Computed values

We ran HSE06 hybrid DFT on CsPbCl3 (space group R-3c) and found that its calculated VBM–CBM gap is 3.13 eV.
When Mn2CoPt9 (space group P-3m1) is calculated with PBEsol+DMFT (remark: not the ground state), the calculated VBM–CBM gap is 0.00 eV.
When MgHgBeS3 (space group Imm2) is calculated with HSEsol+SOC, the calculated VBM–CBM gap is 2.58 eV.
We ran HSE06 hybrid DFT on CsLiHgS2 (space group I-4m2) (at the lattice parameters of CsLiHgSe2) and found that its calculated VBM–CBM gap is 2.03 eV.
We ran AM05 on Mg5GaSn (space group P4/mmm) and found that its calculated VBM–CBM gap is 0.00 eV.
We ran HSE06 hybrid DFT on Cu5ZnAl2 (space group Cmmm) and found that its calculated VBM–CBM gap is 0.00 eV.
We ran mBJ on tetragonal SiS2 (space group I-42d) and found that its calculated VBM–CBM gap is 4.20 eV.
When CaTiN2 (space group P4/nmm) (at the lattice parameters of CaHfN2) is calculated with PBEsol+DMFT, the calculated VBM–CBM gap is 1.78 eV.